{"compound": "Y3Ni2Cu9", "space_group": "Immm", "method": "r2SCAN", "calculated band gap [eV]": 0.00}
{"compound": "rhombohedral PaCF", "space_group": "#166", "method": "r2SCAN", "magnetic moment [μB/atom]": 0.00}
{"compound": "Ni3C", "space_group": "R-3c", "system": "(10-14) surface, no spin", "method": "r2SCAN", "surface energy [J/m2]": 2.18}
{"compound": "rhombohedral CdHfO3", "space_group": "#148", "system": "temperature: 300", "method": "Boltzmann equation in the hybrid HSE06", "mean lattice thermal conductivity at 300 K by the Boltzmann equation in HSE06 [W/(m K)]": 6.10, "lattice thermal conductivity in its worst direction at 300 K by the Boltzmann equation in HSE06 [W/(m K)]": 5.03, "ratio of the best direction's lattice thermal conductivity to the worst's at 300 K by the Boltzmann equation in HSE06": 1.32, "mean width of the phonons, as a share of their frequency, at 300 K by the Boltzmann equation in HSE06 [%]": 2.41, "share of the lattice thermal conductivity that is tunnelling between modes at 300 K by the Boltzmann equation in HSE06 [%]": 4.62}
{"compound": "monoclinic Ni5Os2", "space_group": "#15", "system": "(201) slab, NM calculation", "method": "r2SCAN", "work function [eV]": 5.28}
{"compound": "hexagonal delafossite AgFeO2", "method": "PBEsol+DMFT at 600 K with no U on the anions, paramagnetic, at long wavelengths", "long-wave refractive index by DMFT": 2.598}
{"compound": "filled skutterudite LaFe4Sb12", "method": "r2SCAN", "formation energy [eV/atom]": -0.14}
{"compound": "Pd6Au3In", "space_group": "P21/m", "method": "r2SCAN", "shear modulus [GPa]": 35, "Young's modulus [GPa]": 99}
{"compound": "tetragonal Li2HgBi", "space_group": "#139", "system": "(112) slab", "method": "r2SCAN+rVV10", "surface energy [J/m2]": 0.53}
{"compound": "tetragonal Sc4OsPt3", "space_group": "#123", "method": "r2SCAN", "bulk modulus [GPa]": 157}
{"compound": "PdInSn2", "space_group": "Cmce", "system": "(100) surface", "method": "r2SCAN+rVV10", "work function [eV]": 4.68}
{"compound": "monoclinic CaCu2SiSeS3", "space_group": "#8", "method": "r2SCAN", "density [g/cm³]": 3.78, "energy above competing phases [meV/atom]": 48, "cohesive energy [eV/atom]": 4.19}
{"compound": "hexagonal ordered Hf0.5Zr0.5", "space_group": "#187", "method": "Ziman's formula (on r2SCAN's electron-phonon coupling, with PBEsol's spin-orbit correction)", "rise of the phonon-limited resistivity with temperature at 300 K in r2SCAN, with any correction for spin-orbit coupling [% per K]": 0.349}
{"compound": "cubic BaFeO3", "space_group": "#221", "method": "r2SCAN, from the optical spectrum", "plasma energy of the free electrons [eV]": 3.31}
{"compound": "FeP3O9", "space_group": "Cc", "system": "(010) surface", "method": "r2SCAN+U", "ionization potential [eV]": 7.83}
{"compound": "zinc blende GaP", "space_group": "#216", "system": "carriers: holes", "method": "a thermal average over PBEsol's bands (fitted to HSE06's, with spin-orbit coupling)", "holes' conductivity mass on HSE06's bands [mₑ]": 0.490}